{"compound": "SnCuO2", "system": "sheet, +1.2% uniaxial strain in its plane, at right angles to a shortest lattice vector", "method": "GGA-PBE", "workfunction [eV]": 5.16}